formula, space group, method, remark, maximum zone-center phonon frequency (no LO-TO splitting) [cm^-1]
orthorhombic NbAg2, Immm, r2SCAN meta-GGA, without LO-TO splitting, 174